Computed values

Crystal; Method; Result
Σ27(552) grain boundary in Mo with a vacancy at the loose site; r2SCAN (our DFT code, on a learned potential's structure, mesh ang: 32); "segregation energy per defect -0.293 eV; grain boundary energy 3.487 J m⁻²"
Ge-site Ga impurity in the amorphous overlayer of the Ti0.50(Si,Ge)0.50/Si0.5Ge0.5 contact (wide sample #4, site #15, neighbors Ti ×5, Ge ×2, Si ×2); HSE06 (VASP, unrelaxed); "E_seg relative to the bulk -0.76 eV; change in electron Schottky barrier height 0.012 eV"
oxygen adsorbed on a Sc bilayer on Hf(0001); the mean of r2SCAN and BEEF-vdW; "O adatom adsorption energy (1/4 ML) -6.29 eV; adsorption energy of oxygen on increasing the coverage from 1/4 to 1/2 ML -6.29 eV; energy of surface–subsurface layer interchange in the presence of chemisorbed O 0.00 eV/atom"
O/Ru(0001) (ε = +0.5%); BEEF-vdW (Quantum ESPRESSO, free layers: 2, k points: 12, layers: 4); O adsorption energy (θ = 1/2 → 1 ML) -1.61 eV
O2 on a W(110)-supported Mo monolayer with no preadsorbed species; BEEF-vdW (VASP, free layers: 2, k points: 12, layers: 4); "energy barrier for O2 dissociation 0.00 eV; O2 adsorption energy (dissociative) -7.86 eV; surface work function (WF) before interaction with the incident O2 4.74 eV"
oxygen adsorbed on a single atomic layer of platinum over gold on silver (111) subjected to +0.5% strain; the mean of r2SCAN and BEEF-vdW; "O adatom adsorption energy (1/4 ML) -1.58 eV; energy of surface–subsurface layer interchange in the presence of chemisorbed O 0.39 eV/atom"
the insertion of C(OH)2 into H3Si-SiH3; CCSD(T) (Psi4, basis: cc-pV(T+d)Z); insertion barrier relative to separated reactants 70.90 kJ/mol
elimination of COF2 from F3Si-OCF3; B3LYP-D4 (Psi4); ΔE_rxn -0.229 eV
Al for Ge in plane 3 (site 4, with 1 Ti, 1 Ge and 3 Si as neighbours) at a contact of amorphous Ti0.33(Si,Ge)0.67 on Si0.5Ge0.5, sample 4; r²SCAN; "volume change on adding the dopant 1.37 Å^3; remaining energy difference once the dopant is removed 0.00049 eV; magnitude of the volume change remaining once the dopant is removed 0.13 Å^3"
Σ17(410) GB of Cu containing a monovacancy at the compact Cu site; r²SCAN; "excess volume 0.411 angstrom; GB resistance-area product (RA) 0.146 fΩ m²"
formation of H3C–AlH–SiH2CH3 from AlH and H3C–SiH2CH3 by insertion; CCSD(T) at the basis limit; "insertion barrier relative to separated reactants 126.33 kJ/mol; E(products) − E(reactants) -105.95 kJ/mol"
O/Pd(111) adsorption system; HSE06 (our DFT code, free layers: 2, k points: 12, layers: 4); "O adatom adsorption energy (1/4 ML) -1.34 eV; work function at 1/4 ML relative to the clean surface 0.66 eV"